Calculated properties

fluorine diffusion along the (001) Σ5 twist boundary in fcc Ir by RPBE (remark: the same calculation in r2SCAN missed its lab check) => migration barrier of the pair of substitutional F and a vacancy on Ir sites (along [310]) 1.74 eV, migration barrier of the pair of substitutional F and a vacancy on Ir sites (along [-130]) 1.75 eV, migration barrier of the interstitial F (along [310]) 1.46 eV, migration barrier of the interstitial F (along [-130]) 1.75 eV